First-principles data

Task: estimate the PET-OMat-S (machine-learned potential) result for VWIrAu (Pmmm, No. 47).
Answer: volume 15.1 Å3/atom

Q: What does PET-OMat-S+D3(BJ) (machine-learned potential) give for CaH2S2 (P-3m1, No. 164)?
A: The volume is 18.4 Å3/atom.

Task: estimate the HSE06 result for Ba2N2H (C2/c, No. 15) (under biaxial strain of +1% in the (001) plane).
Answer: volume 21.1 Å3/atom

Q: What does r²SCAN give for Ta2Si (I4/mcm) (-1.2% uniaxial strain along [100])?
A: The volume is 15.9 Å3/atom.

Q: What does N12 give for Ca5MgSSe5 (Cm, No. 8)?
A: The volume is 23.9 Å3/atom.

Q: What does r²SCAN give for Si4GeSn3 (R3m) (-2% biaxial strain in the (0001) plane)?
A: The volume is 24.8 Å3/atom.

Task: estimate the PET-OMAD-S+D3(BJ) (machine-learned potential) result for CuAlSTe (Cc, No. 9) (under biaxial strain of +2% in the (001) plane).
Answer: volume 21.5 Å3/atom

Q: What does HSE03+SOC give for LuNi2Si2 (I4/mmm, No. 139) (-1% [100] uniaxial strain)?
A: The volume is 14.3 Å3/atom.

Q: What does PET-MAD-S 1.6 (machine-learned potential) give for InGaAl2Sb4 (P-4m2, No. 115)?
A: The volume is 30.7 Å3/atom.

Q: What does r²SCAN give for ZrNiGe (Pnma, No. 62)?
A: The volume is 15.5 Å3/atom.

Q: What does PBEsol give for Mo3B4 (Immm)?
A: The volume is 9.5 Å3/atom.

Task: estimate the SevenNet-0 (machine-learned potential) result for TiV5C3 (R3, No. 146).
Answer: volume 11.3 Å3/atom

Q: What does r²SCAN give for Cd3ZnS3Te (P3m1, No. 156) (under biaxial strain of +1.5% in the (0001) plane)?
A: The volume is 26.6 Å3/atom.

Task: estimate the r²SCAN result for chalcopyrite magnesium silicon arsenide (I-42d, No. 122) (under biaxial strain of -1.5% in the (001) plane).
Answer: volume 23.2 Å3/atom

Task: estimate the LDA result for Sc2WMo (P4mm).
Answer: volume 18.4 Å3/atom

Task: estimate the r²SCAN+SOC result for RbLiNa2SeS (Imm2, No. 44).
Answer: volume 26.7 Å3/atom

Task: estimate the TM result for HfPdCu (P4/nmm, No. 129).
Answer: volume 15.7 Å3/atom

Task: estimate the r²SCAN+D3(BJ) result for In2Ga2TeS5 (Cm, No. 8).
Answer: volume 24.1 Å3/atom

Q: What does r²SCAN+SOC give for Ti4GaSn (P-6m2) (-4.5% biaxial strain in the (11-20) plane)?
A: The volume is 16.1 Å3/atom.

Q: What does PBEsol give for AlB3N4 (P-4m2, No. 115) (pressurized to 6 GPa)?
A: The volume is 6.8 Å3/atom.

Q: What does HSE06 give for TiRhAl2 (I4/mmm, No. 139) (pressurized to 4.5 GPa)?
A: The volume is 14.1 Å3/atom.

Q: What does r²SCAN+rVV10+SOC give for RbKCaSnO4 (P2/m, No. 10)?
A: The volume is 15.1 Å3/atom.

Q: What does PBEsol give for Sr3PbTe4 (Pmmm, No. 47)?
A: The volume is 35.5 Å3/atom.

Task: estimate the HSE06 result for InGaAl2N4 (C2/m, No. 12) (pressurized to 12 GPa).
Answer: volume 9.2 Å3/atom

Q: What does PET-OMAD-S (machine-learned potential) give for SnSi2Ge3 (Cm) (-1% biaxial strain in the (001) plane)?
A: The volume is 23.2 Å3/atom.

Task: estimate the r²SCAN+D3(BJ)-ATM result for MgSnP2 (I-42d, No. 122) (+3.6% [110] uniaxial strain).
Answer: volume 25.0 Å3/atom

Task: estimate the LDA result for Li2MgGeTe4 (I-4) (-1% biaxial strain in the (001) plane).
Answer: volume 29.9 Å3/atom

Q: What does PBEsol give for In2Al2AsSb3 (Pmm2, No. 25)?
A: The volume is 30.0 Å3/atom.

Task: estimate the PET-OMAD-S (machine-learned potential) result for Ti2MoGa (Fm-3m, No. 225).
Answer: volume 15.2 Å3/atom

Task: estimate the r²SCAN result for Cd3Mg3Se5Te (P3m1, No. 156).
Answer: volume 28.7 Å3/atom

Q: What does r²SCAN+rVV10 give for Ti5Al2 (C2/m) (at 6 GPa)?
A: The volume is 15.7 Å3/atom.

Q: What does rev-vdW-DF2 give for HfTiS3Se (Cm)?
A: The volume is 21.2 Å3/atom.